Simulation summary

compound	symmetry	functional	result
BaO₃Po	P2₁/m	r2SCAN	⟨V_Bader⟩(Ba) 25.0 Å³; ⟨V_Bader⟩(Po) 19.8 Å³; ⟨V_Bader⟩(O) 17.2 Å³
CaF₆Fe	P1̄	r2SCAN+U	⟨V_Bader⟩(Ca) 12.2 Å³; ⟨V_Bader⟩(Fe) 6.2 Å³; ⟨V_Bader⟩(F) 15.3 Å³